formula & case & theory & remark & result \\
\hline
ZrO₂ (polar orthorhombic, Pca2_1) co-doped with Gd on 3.12% and Ga on 3.12% of cation sites, with charge-compensating vacancies on 1.56% of the O sublattice & zero external stress, single Zr₃₀GdGaO₆₃ SQS cell, concerted ferroelectric switching by O migration across the cation layers via Pbcm & r2SCAN+rVV10 & not checked against measurements & ΔEsw (switching barrier) 117.7 meV per formula unit; energy difference between the reversed and initial states at fixed dopant positions 4.3 meV per formula unit; half of the polarisation reversal 2P_s along the c-axis 68.1 μC/cm² \\
polar orthorhombic (Pca21) HfO2 with Nb on 6.25% of the cation sites and N on 3.12% of the anion sites & stress-free, one quasi-random Hf30Nb2O62N2 cell, uniform polarization reversal through the tetragonal structure & GGA-PBEsol & not checked against measurements; the tetragonal structure is distorted & ΔEsw (switching barrier) 73.5 meV per formula unit; energy difference between the reversed and initial states at fixed dopant positions -3.0 meV per formula unit; half of the polarisation reversal 2P_s along the c-axis 54.1 μC/cm² \\
HfO₂ (polar orthorhombic, Pca2_1) co-doped with Al on 12.5% and Ce on 6.25% of cation sites, with charge-compensating vacancies on 3.12% of the O sublattice & 0 GPa, one Hf₂₆Al₄Ce₂O₆₂ quasirandom supercell, lowest of the unconstrained ferroelectric switching paths found, 32 formula units & HSE06 on r2SCAN+rVV10 geometries & not checked against measurements; the path passes a structure below both polar states & ΔEsw (switching barrier) 4.4 meV per formula unit \\
Al- and Ta-codoped o-Hf₀.₅Zr₀.₅O₂ (Pca2₁), Al at 6.25% and Ta at 6.25% of the cation sublattice & zero external stress, single Hf₁₄Zr₁₄Al₂Ta₂O₆₄ SQS cell, concerted ferroelectric switching via tetragonal geometry & HSE06 on r2SCAN+rVV10 geometries & not checked against measurements; the tetragonal structure is distorted & ΔEsw (switching barrier) 34.2 meV per formula unit \\
wurtzite AlN co-doped with Mg on 2.08% of cation sites and O on 2.08% of anion sites & no applied stress, one quasirandom Al₄₇MgN₄₇O supercell, single-domain homogeneous reversal by way of the h-BN-type structure & r2SCAN meta-GGA & not checked against measurements & ΔEsw (switching barrier) 222.3 meV per formula unit; energy difference between the reversed and initial states at fixed dopant positions 0.0 meV per formula unit \\
wurtzite Al₀.₇₅Sc₀.₂₅N doped with 16.7% La on the cation sites & (0001) epitaxial film, biaxial strain of +2%, alloy modelled by one Al₂₈Sc₁₂La₈N₄₈ SQS, spatially uniform P reversal passing through hexagonal BN-like layers & r2SCAN+rVV10 & not checked against measurements & ΔEsw (switching barrier) 221.7 meV per formula unit; energy difference between the reversed and initial states at fixed dopant positions -4.9 meV per formula unit; half of the polarisation reversal 2P_s along the c-axis 93.2 μC/cm² \\
Lu- and Nb-codoped o-ZrO₂ (Pca2₁), Lu at 3.12% and Nb at 3.12% of the cation sublattice & 0 GPa, one Zr₃₀LuNbO₆₄ quasirandom supercell, lowest of the unconstrained ferroelectric switching paths found, 32 formula units & HSE06 on r2SCAN+rVV10 geometries & not checked against measurements & ΔEsw (switching barrier) 33.7 meV per formula unit \\
wurtzite GaN doped with 8.33% La on the cation sites & (0001) film, biaxial strain ε = +3%, one Ga₄₄La₄N₄₈ quasirandom cell, lowest-lying unconstrained +P to −P path found, 48 f.u. & r2SCAN meta-GGA & not checked against measurements & ΔEsw (switching barrier) 72.4 meV per formula unit \\
wz-GaN with Ge and compensating vacancies on 18.8% and 6.25% of the cation lattice sites, respectively & 0 GPa, one Ga₃₆Ge₉N₄₈ quasirandom supercell, lowest of the unconstrained ferroelectric switching paths found, 48 formula units & GGA-PBEsol & not checked against measurements & ΔEsw (switching barrier) 88.4 meV per formula unit \\
polar orthorhombic (Pca21) Hf0.5Zr0.5O2 with Sc on 6.25% of the cation sites and compensating vacancies on 1.56% of the O sites & (111) film at +2% biaxial strain, one quasi-random Hf15Zr15Sc2O63 cell, uniform polarization reversal through the tetragonal structure & r2SCAN meta-GGA & not checked against measurements & ΔEsw (switching barrier) 34.0 meV per formula unit; energy difference between the reversed and initial states at fixed dopant positions 7.1 meV per formula unit; half of the polarisation reversal 2P_s along the c-axis 42.6 μC/cm² \\
wurtzite-type GaN & biaxially strained (+1%) (0001) film, coherent polarization reversal through the layered hexagonal phase & RPA@r2SCAN on r2SCAN+rVV10 geometries & not checked against measurements & ΔEsw (switching barrier) 544.1 meV per formula unit \\
wurtzite AlN doped with 8.33% Sc on the cation sites & (0001) film, biaxial strain ε = -1%, one Al₄₄Sc₄N₄₈ quasirandom cell, lowest-lying unconstrained +P to −P path found, 48 f.u. & GGA-PBEsol & not checked against measurements & ΔEsw (switching barrier) 84.5 meV per formula unit \\